DFT results

| formula | space group | method | remark | result |
|---|---|---|---|---|
| trigonal IrLiRb2I6 | P-3m1 | r²SCAN | doubtful | harmonic mean of the directional hole effective masses 2.054 m_0 |
| KNaTe | P-62m | r²SCAN+D4 | - | harmonic mean of the directional hole effective masses 0.754 m_0 |
| monoclinic Na2TeSOF4 | Cm | OFR2 | - | harmonic mean of the directional hole effective masses 3.024 m_0 |
| trigonal Au3RbTe2 | P-3m1 | PBEsol | - | harmonic mean of the directional hole effective masses 0.346 m_0; polycrystalline shear modulus in the Voigt-Reuss-Hill approximation 6.50 GPa; Young's modulus E in the Hill approximation 16.82 GPa; elastic stiffness c11 28.68 GPa; elastic stiffness c12 11.18 GPa |
| monoclinic YAcNa2S4 | P2/m | PBEsol | doubtful | harmonic mean of the directional hole effective masses 0.681 m_0 |
| cubic RhTiAs | F-43m | PBEsol | - | harmonic mean of the directional hole effective masses 0.590 m_0; polycrystalline shear modulus in the Voigt-Reuss-Hill approximation 59.96 GPa; Young's modulus E in the Hill approximation 161.3 GPa; elastic stiffness c11 229.9 GPa; elastic stiffness c12 145.3 GPa |
| monoclinic ZnMg3SeTe3 | Pm | r²SCAN | - | harmonic mean of the directional hole effective masses 0.443 m_0 |
| BaNa2HfSe3S | Cm | BEEF-vdW | - | harmonic mean of the directional hole effective masses 1.023 m_0 |
| monoclinic AgAsO3 | C2/m | r²SCAN | doubtful | harmonic mean of the directional hole effective masses 1.016 m_0 |
| cubic CdCs2GeCl6 | Fm-3m | r²SCAN | - | harmonic mean of the directional hole effective masses 0.619 m_0 |
| Ga4AlP4As | Imm2 | BEEF-vdW | - | harmonic mean of the directional hole effective masses 0.221 m_0 |
| triclinic CsC4N3 | P-1 | LDA | - | harmonic mean of the directional hole effective masses 3.507 m_0 |
| tetragonal NbPbNO2 | I4cm | r²SCAN | - | harmonic mean of the directional hole effective masses 0.424 m_0; highest phonon frequency at q = 0 for the cell used in the calculation 900.0 cm^-1 |
| LiAgGa2Se4 | I-4 | HISS | - | harmonic mean of the directional hole effective masses 0.504 m_0; polycrystalline shear modulus in the Voigt-Reuss-Hill approximation 21.15 GPa; Young's modulus E in the Hill approximation 55.51 GPa; highest phonon frequency at q = 0 for the cell used in the calculation 327.6 cm^-1; mixing enthalpy with respect to I-42d AgGaSe2 and I-42d LiGaSe2 -1.226 meV/atom; Poisson's ratio (Voigt–Reuss–Hill average) 0.312 |
| monoclinic PtLi2K2O4 | C2/m | r²SCAN | - | harmonic mean of the directional hole effective masses 2.864 m_0 |
| Al3SbAs2 | I-4m2 | LDA | - | harmonic mean of the directional hole effective masses 0.213 m_0 |
| tetragonal Pb4GeTe5 | I4/mmm | PBEsol | doubtful | harmonic mean of the directional hole effective masses 0.090 m_0 |
| monoclinic Zn3MgSi2O8 | Cm | r²SCAN | - | harmonic mean of the directional hole effective masses 1.241 m_0; highest phonon frequency at q = 0 for the cell used in the calculation 841.9 cm^-1 |
| monoclinic Rb3KGe2As4 | Cm | AM05 | - | harmonic mean of the directional hole effective masses 0.978 m_0 |
| monoclinic InZnAgS3 | Cm | vdW-DF3-opt1 | doubtful | harmonic mean of the directional hole effective masses 0.995 m_0 |
| trigonal Al2Mg2Se3Te2 | P-3m1 | TASK | - | harmonic mean of the directional hole effective masses 0.821 m_0 |
| rhombohedral LaClBrI | R3m | LDA | - | harmonic mean of the directional hole effective masses 0.645 m_0 |
| NaSnAs | P3m1 | LMBJ | - | harmonic mean of the directional hole effective masses 0.487 m_0 |
| ZnBiO2I | I4mm | r²SCAN+D4 | - | harmonic mean of the directional hole effective masses 0.703 m_0 |
| RbLaSe2 | P-3m1 | LMBJ | - | harmonic mean of the directional hole effective masses 0.976 m_0 |
| monoclinic AlBiPAs | Cc | r²SCAN | - | harmonic mean of the directional hole effective masses 0.369 m_0; polycrystalline shear modulus in the Voigt-Reuss-Hill approximation 23.40 GPa; Young's modulus E in the Hill approximation 60.84 GPa; Poisson's ratio (Voigt–Reuss–Hill average) 0.300; longitudinal acoustic velocity (polycrystalline average) 3.831 km s⁻¹; transverse sound velocity v_t of the polycrystalline aggregate 2.048 km s⁻¹ |
| SrPbF4 | R-3m | r²SCAN | - | harmonic mean of the directional hole effective masses 4.573 m_0 |
| monoclinic K4H2SeSI2 | Pm | r²SCAN | - | harmonic mean of the directional hole effective masses 1.688 m_0; highest phonon frequency at q = 0 for the cell used in the calculation 2645 cm^-1; mixing enthalpy with respect to P21/m K2HSI and P21/m K2HSeI 1.325 meV/atom |
| orthorhombic Hf2N2Se | Immm | LDA | - | harmonic mean of the directional hole effective masses 0.271 m_0; polycrystalline shear modulus in the Voigt-Reuss-Hill approximation 65.34 GPa; Young's modulus E in the Hill approximation 169.9 GPa; total energy with respect to the P63/mmc structure 83.48 meV/atom; Poisson's ratio (Voigt–Reuss–Hill average) 0.300 |
| monoclinic Ag2Tl2Rb3CsTe4 | Pm | LDA | - | harmonic mean of the directional hole effective masses 1.485 m_0 |
| rhombohedral Sc2MgSe4 | R-3m | rVV10 | - | harmonic mean of the directional hole effective masses 1.362 m_0; polycrystalline shear modulus in the Voigt-Reuss-Hill approximation 8.73 GPa; Young's modulus E in the Hill approximation 24.08 GPa; elastic stiffness c11 54.95 GPa; elastic stiffness c12 29.05 GPa |
| AuCu3O2 | P2 | r²SCAN | - | harmonic mean of the directional hole effective masses 0.422 m_0 |